{"formula": "Cs4K2Rb2SeS3", "sg": "Fmm2", "xc": "r2SCAN meta-GGA", "energy of formation [eV per atom]": -1.2}
{"formula": "MAX-phase Mn2GaC", "xc": "PET-OMat-S (machine-learned potential)", "energy of formation [eV per atom]": -0.2}